compound  space group  method  normalized first moment of the occupied S 3p projected density of states about E_F [eV]
Cu3AsS4  P-43m  r²SCAN  -4.33